Y₄AgZn (space group P4/mmm) by DFT (r2SCAN) (remark: metallic, and in good metals electrons carry most of the heat) -> electronic thermal conductivity from the Wiedemann–Franz law at 300 K 6.8 W/m-K, bulk/shear modulus ratio 1.64, longitudinal wave speed cL 4.25 km s⁻¹, transverse sound velocity 2.47 km s⁻¹, average sound velocity 2.74 km s⁻¹, θ_Debye 272 K, minimum lattice thermal conductivity 0.57 W/m-K
PtCu3 (space group I4/mmm) by DFT (r2SCAN) (remark: metallic, and in good metals electrons carry most of the heat) -> electronic thermal conductivity from the Wiedemann–Franz law at 300 K 260 W/m-K, bulk/shear modulus ratio 3.33, longitudinal wave speed cL 4.55 km s⁻¹, transverse sound velocity 2.11 km s⁻¹, average sound velocity 2.38 km s⁻¹, θ_Debye 304 K, minimum lattice thermal conductivity 0.90 W/m-K
ZrPtZn (space group Cmcm) by DFT (r2SCAN) (remark: metallic, and in good metals electrons carry most of the heat) -> electronic thermal conductivity from the Wiedemann–Franz law at 300 K 19 W/m-K, bulk/shear modulus ratio 3.14, longitudinal wave speed cL 4.54 km s⁻¹, transverse sound velocity 2.15 km s⁻¹, average sound velocity 2.42 km s⁻¹, θ_Debye 278 K, minimum lattice thermal conductivity 0.73 W/m-K
BaCuAg (space group P6̄m2) by DFT (r2SCAN) (remark: metallic, and in good metals electrons carry most of the heat) -> electronic thermal conductivity from the Wiedemann–Franz law at 300 K 51 W/m-K, bulk/shear modulus ratio 2.24, longitudinal wave speed cL 3.20 km s⁻¹, transverse sound velocity 1.69 km s⁻¹, average sound velocity 1.89 km s⁻¹, θ_Debye 187 K, minimum lattice thermal conductivity 0.40 W/m-K
Ba2Zn (space group I4/mmm) by r²SCAN+rVV10 (remark: metallic, and in good metals electrons carry most of the heat) -> κe at 300 K (Wiedemann–Franz, r2SCAN) 16 W/m-K, bulk/shear modulus ratio 1.64, longitudinal wave speed cL 2.53 km s⁻¹, transverse sound velocity 1.47 km s⁻¹, average sound velocity 1.63 km s⁻¹, θ_Debye 139 K, minimum lattice thermal conductivity 0.25 W/m-K
Ni₃PdSi₄ (space group P2₁/m) by DFT (r2SCAN) (remark: metallic, and in good metals electrons carry most of the heat) -> electronic thermal conductivity from the Wiedemann–Franz law at 300 K 52 W/m-K, bulk/shear modulus ratio 2.21, longitudinal wave speed cL 6.61 km s⁻¹, transverse sound velocity 3.51 km s⁻¹, average sound velocity 3.93 km s⁻¹, θ_Debye 502 K, minimum lattice thermal conductivity 1.4 W/m-K
CoRuGa₂ (space group P4/mmm) by DFT (r2SCAN) (remark: metallic, and in good metals electrons carry most of the heat) -> electronic thermal conductivity from the Wiedemann–Franz law at 300 K 140 W/m-K, bulk/shear modulus ratio 1.86, longitudinal wave speed cL 5.84 km s⁻¹, transverse sound velocity 3.27 km s⁻¹, average sound velocity 3.64 km s⁻¹, θ_Debye 464 K, minimum lattice thermal conductivity 1.3 W/m-K
ScNiSn (space group Pnma) by DFT (r2SCAN) (remark: metallic, and in good metals electrons carry most of the heat) -> electronic thermal conductivity from the Wiedemann–Franz law at 300 K 23 W/m-K, bulk/shear modulus ratio 2.51, longitudinal wave speed cL 4.94 km s⁻¹, transverse sound velocity 2.52 km s⁻¹, average sound velocity 2.82 km s⁻¹, θ_Debye 321 K, minimum lattice thermal conductivity 0.81 W/m-K
ZrCo₂Si₂ (space group I4/mmm) by DFT (r2SCAN) (remark: metallic, and in good metals electrons carry most of the heat) -> electronic thermal conductivity from the Wiedemann–Franz law at 300 K 60 W/m-K, bulk/shear modulus ratio 1.60, longitudinal wave speed cL 7.43 km s⁻¹, transverse sound velocity 4.34 km s⁻¹, average sound velocity 4.81 km s⁻¹, θ_Debye 605 K, minimum lattice thermal conductivity 1.6 W/m-K
WRu3 (space group Pmm2) by DFT (r2SCAN) (remark: metallic, and in good metals electrons carry most of the heat) -> electronic thermal conductivity from the Wiedemann–Franz law at 300 K 44 W/m-K, bulk/shear modulus ratio 1.89, longitudinal wave speed cL 6.27 km s⁻¹, transverse sound velocity 3.49 km s⁻¹, average sound velocity 3.89 km s⁻¹, θ_Debye 480 K, minimum lattice thermal conductivity 1.3 W/m-K
Zr₂Al₃ (space group Fdd2) by DFT (r2SCAN) (remark: metallic, and in good metals electrons carry most of the heat) -> electronic thermal conductivity from the Wiedemann–Franz law at 300 K 21 W/m-K, bulk/shear modulus ratio 1.53, longitudinal wave speed cL 6.77 km s⁻¹, transverse sound velocity 4.00 km s⁻¹, average sound velocity 4.44 km s⁻¹, θ_Debye 498 K, minimum lattice thermal conductivity 1.2 W/m-K
TaNbNiPd (space group P4mm) by DFT (r2SCAN) (remark: metallic, and in good metals electrons carry most of the heat) -> electronic thermal conductivity from the Wiedemann–Franz law at 300 K 38 W/m-K, bulk/shear modulus ratio 3.01, longitudinal wave speed cL 5.08 km s⁻¹, transverse sound velocity 2.44 km s⁻¹, average sound velocity 2.74 km s⁻¹, θ_Debye 328 K, minimum lattice thermal conductivity 0.89 W/m-K